Simulation summary

We ran r²SCAN on Co3Pt2Pd2Ni (P-4m2) and found that its lattice parameter a is 3.827 Å, its lattice parameter c is 7.230 Å, its calculated density is 13.15 g cm⁻³ and its average nearest-neighbour interatomic distance is 2.627 Å.
When Al2CoNi (Pmma, #51) is calculated with r²SCAN, the lattice parameter a is 4.041 Å, the unit-cell parameter b is 2.809 Å, the lattice parameter c is 8.099 Å, the calculated density is 6.199 g cm⁻³, the average nearest-neighbour interatomic distance is 2.451 Å and the minimum first-shell distance around Co is 2.444 Å.
We ran r²SCAN on Mo2Nb2TaW6 (Cm, #8) ((100) biaxial strain, ε = -1%) and found that its lattice parameter a is 16.42 Å, its unit-cell parameter b is 3.156 Å, its lattice parameter c is 7.092 Å, its calculated density is 15.55 g cm⁻³, its average nearest-neighbour interatomic distance is 2.728 Å and its minimum first-shell distance around Mo is 2.718 Å.
When Ba4RhP (C2/m) (+0.8% biaxial strain in the (001) plane) is calculated with r²SCAN, the lattice parameter a is 16.20 Å, the unit-cell parameter b is 4.619 Å, the lattice parameter c is 7.944 Å, the calculated density is 3.874 g cm⁻³, the average nearest-neighbour interatomic distance is 3.080 Å and the minimum first-shell distance around P is 3.137 Å.
When RhTa (P4/mmm, #123) is calculated with GGA-PBEsol, the lattice parameter a is 2.844 Å, the lattice parameter c is 3.822 Å, the calculated density is 15.25 g cm⁻³ and the average nearest-neighbour interatomic distance is 2.774 Å.
When MgCd3SeTe3 (P3m1) (-1.2% biaxial strain in the (0001) plane) is calculated with HSE, the lattice parameter a is 4.494 Å, the lattice parameter c is 15.00 Å, the calculated density is 5.209 g cm⁻³, the average nearest-neighbour interatomic distance is 2.747 Å, the minimum first-shell distance around Mg is 2.767 Å and the longest Mg bond length in the first coordination shell is 2.797 Å.
When HfTi3Si2Ge2 (Pm) (+1.5% uniaxial strain along [001]) is calculated with r²SCAN, the lattice parameter a is 5.092 Å, the unit-cell parameter b is 3.695 Å, the lattice parameter c is 6.817 Å, the calculated density is 6.778 g cm⁻³, the average nearest-neighbour interatomic distance is 2.545 Å and the minimum first-shell distance around Si is 2.400 Å.
When Rb2MgCdF6 (Fm-3m) is calculated with GGA-PBEsol, the lattice parameter a is 8.455 Å, the calculated density is 4.633 g cm⁻³ and the average nearest-neighbour interatomic distance is 2.222 Å.
When F6NaTa (P42/mcm, #132) is calculated with r²SCAN, the lattice parameter a is 4.892 Å, the lattice parameter c is 9.143 Å, the calculated density is 4.826 g cm⁻³ and the average nearest-neighbour interatomic distance is 1.957 Å.
We ran r²SCAN on ordered Sn0.5Ge2.5Pb (Pmm2, #25) and found that its lattice parameter a is 4.261 Å, its unit-cell parameter b is 8.676 Å, its lattice parameter c is 6.199 Å, its calculated density is 6.495 g cm⁻³, its average nearest-neighbour interatomic distance is 2.575 Å and its minimum first-shell distance around Pb is 2.706 Å.
We ran r²SCAN on ordered Mg0.5Cd0.5Te (P-3m1, #164) and found that its lattice parameter a is 4.262 Å, its lattice parameter c is 20.93 Å, its calculated density is 5.931 g cm⁻³ and its average nearest-neighbour interatomic distance is 3.009 Å.
We ran r²SCAN on SrTi3O7 (P21/m) (-1% uniaxial strain along [100]) and found that its lattice parameter a is 6.577 Å, its unit-cell parameter b is 3.823 Å, its lattice parameter c is 10.76 Å, its calculated density is 4.253 g cm⁻³, its average nearest-neighbour interatomic distance is 1.904 Å and its minimum first-shell distance around O is 1.770 Å.